half-monolayer (2×1) phase of O in triply coordinated sites on Mo(110), C atom (bonded to H and 2 C; one of 2 alike) of intact adsorbed (benzene)(1,3-cyclohexadiene)ruthenium, adsorbed at an areal density of 0.89/nm²
functional: r2SCAN on r2SCAN+rVV10 geometries
remark: partly dissociated, with a bond stretched by over 18%; at best metastable, as a reacted form is lower
Bader atomic charge q(C) in the electronic ground state: 0.04 e
atoms-in-molecules (AIM) charge on C with the core vacancy present and its charge counted: -1.24 e
adsorbate Bader electron gain in the core-hole state (overstates charge transfer): 0.78
peak-to-peak variation of the initial-state carbon 1s shift among like atoms: 0.21 eV

SiO2 on Si(001) under 1.5% biaxial tension, model's 2 Si atoms bonded to three O and one Si in the Si in a stack
functional: PBEsol on HSE06 geometries
remark: atoms' shifts narrowly missed their lab check; one small model of the interface; the frozen core made Si's shifts 12% too large in test molecules
avg. initial-state Si 2p CLS vs. mean BE of interior Si: 1.22 eV
minimum initial-state Si 2p core-level shift relative to the mean line inside the Si: 0.79 eV
Si 2p ΔBE_max (initial state, vs. Si-interior mean): 1.65 eV

β-Si3N4(0001) slab terminated by 6.0 NH2 and 6.0 NH per square nanometer of surface, N atom (in C7H14HfN3; bonded to H, N and Hf; accepting an H bond from N) of the adsorbed product of the step N-Hf(C5H5)(NMe2)2* + N2H4 → N-Hf(C5H5)(NMe2)(NHNH2)* + HNMe2 (earlier: HfCp(NMe2)3 binds at N-H and loses NMe2 as HNMe2), adsorbed at an areal density of 0.67/nm²
functional: r2SCAN ΔSCF on r2SCAN+rVV10 geometries
remark: its lab check passed, but had no case like this; the product may have lower forms
N 1s binding energy (referenced to the vacuum level of the adsorbate-free surface, calibrated to one measured line): 402.82 eV
N 1s BE shift from the substrate signal: 2.40 eV
initial-state term of ΔEB(N 1s) relative to the substrate line: 1.75 eV
N 1s final-state shift vs. the substrate line: 0.65 eV

gallium antimonide (GaSb) (space group F-43m), coherent twin interface on the (111) plane, rotation twin, n = 10×10²⁰ cm⁻³
functional: r2SCAN meta-GGA
expansion normal to the fault plane: -0.008 angstrom